We ran mBEEF on KLiNb2O6 in R3 (remark: doubtful: the cell and its end members may not have kept one structure) and found that its ΔE_mix vs. R3c LiNbO3 and R3c KNbO3 is 49.99 meV atom⁻¹.